Simulation summary

harmonic transition-state theory on RPBE//rev-vdW-DF2 run on H-transfer step from adsorbed SiH2Cl2 to the Mo(111) surface, SiH2Cl2* → SiHCl2* + H* (remark: it probably has a faster way to split) finished: log10 k_fwd (s⁻¹) at 200 °C = 12.6, log10 k_fwd (s⁻¹) at 300 °C = 12.7, log10 k_fwd (s⁻¹) at 400 °C = 12.8, log10 of the site-normalized backward rate constant in s⁻¹ at unit coverages, 300 °C = 5.5, base-10 logarithm of the reactive sticking coefficient at 300 °C = 0.0
harmonic transition-state theory on optB88-vdW//rev-vdW-DF2 run on BCl2* dissociation to BCl* + Cl* on B/Ru(0001) with 23.6 B atoms/nm², surface cell area 1.02 nm² (remark: the same calculation in rev-vdW-DF2 missed its lab check on clean surfaces' barriers; the layer has a lower arrangement that the search missed; the barrier may be too high, as the path starts above the reactants' lowest state; the surface itself rearranges; the layer rearranges into a lower form than its reference; the search may have missed a lower arrangement of the layer) finished: log10 k_fwd (s⁻¹) at 200 °C = 6.1, log10 k_fwd (s⁻¹) at 300 °C = 7.2, log10 k_fwd (s⁻¹) at 400 °C = 8.0